Calculated properties

ordered GaTe0.25Se0.75 (P3m1), sulfur-for-selenium substitution (site 6 of 6), sublattice concentration 1/18 by PBE+D3(BJ) => cell parameter a 3.852 Å, cell parameter along the c axis 32.18 Å, mean dopant-site bond length (CN = 3) 2.399 Å, relative change in volume per atom -0.456 %
GaBP2 (R3m), Zn substituting for B, under +1.6% of biaxial strain in the (0001) plane ({111} on the underlying cubic axes), 14.3% Zn by DFT-PBE => cell parameter a 3.602 Å, cell parameter along the c axis 17.91 Å, mean dopant-site bond length (CN = 4) 2.376 Å, relative change in volume per atom 1.499 %
RbGaF4 (I-4m2) by DFT (LDA) => cell parameter a 7.451 Å, cell parameter along the c axis 3.442 Å, density ρ 4.018 g/cm³, avg. NN distance rNN 1.967 Å, shortest interatomic contact 1.816 Å
W2V2S7Te (P3m1), phosphorus-for-sulfur substitution (site 7 of 7), doped with 14.3% phosphorus by PBE+D3(BJ) => cell parameter a 3.199 Å, cell parameter along the c axis 23.75 Å, mean dopant-site bond length (CN = 3) 2.427 Å, relative change in volume per atom -0.668 %
zinc-blende GaAs (F-43m), Fe substituting for Ga, 1 in 16 by DFT-PBE => cell parameter a 5.733 Å, mean dopant-site bond length (CN = 4) 2.402 Å, relative change in volume per atom -0.580 %
ZrTiCSe (R3m), phosphorus-for-selenium substitution, sublattice concentration 1/7 by DFT-PBEsol => cell parameter a 3.348 Å, cell parameter along the c axis 18.02 Å, mean dopant-site bond length (CN = 6) 2.635 Å, relative change in volume per atom -0.947 %
cubic niobium stannide, antimony-for-tin substitution, doped with 25% antimony by DFT-PBE => cell parameter a 5.310 Å, mean dopant-site bond length (CN = 12) 2.954 Å, relative change in volume per atom -0.338 %
NiAs-type AuSn, aluminum-for-tin substitution, doped with 12.5% aluminum by DFT-PBEsol => cell parameter a 4.288 Å, cell parameter along the c axis 5.536 Å, mean dopant-site bond length (CN = 6) 2.684 Å, relative change in volume per atom -2.457 %